First-principles data

| compound | system | theory | remark | result |
|---|---|---|---|---|
| near-interface oxygen vacancy in a-La$_{2}$O$_{3}$/a-SiO$_{2}$ | 1.5 Å from interface 2 in a-SiO$_{2}$, coordinated by 1 La and 2 Si | HISS | one site in one model; includes a wider rearrangement of the stack; not converged with the cell's size; the same calculation in HSE06 missed its lab check | transition level above valence band of amorphous La2O3 (+2/+1) 2.82 eV; transition level above valence band of amorphous La2O3 (+1/0) 3.18 eV |
| gas-phase dissociation TiCl3(dmae) → TiCl2(dmae) + Cl | dmae: 2-dimethylaminoethoxo | r2SCAN-D4//ωB97X-D3(BJ) | not checked against measurements | bond dissociation energy at 0 K 3.91 eV |
| wurtzite aluminium nitride | (Ga$_{\mathrm{Al}}$ + Zn$_{\mathrm{Al}}$) complex, charge +1, spin 1, about Cs symmetry, nucleus: Al with 4 N at 1.87 to 1.90 Å, 3.75 Å from the atom with the most spin, mean of 2 alike | r2SCAN on HSE06 geometries | - | quadrupole coupling eQVzz/h of ²⁷Al 3.18 MHz; net spin on the atom (in its Voronoi cell) -0.001 electrons |
| single Zr adatom at a square-microfacet (A-type) step on the Ni(111) surface | - | RPBE | the same calculation in r2SCAN+rVV10 missed its lab check on barriers | hopping barrier on the upper terrace 0.089 eV; hopping barrier along the step's foot 0.206 eV; barrier for descending the step by a hop, from its upper edge 0.869 eV; Ehrlich-Schwoebel barrier by a hop (descent saddle less terrace saddle) 1.060 eV; barrier for descending the step by exchange, from its upper edge 0.141 eV; Ehrlich-Schwoebel barrier by exchange (descent saddle less terrace saddle) 0.331 eV |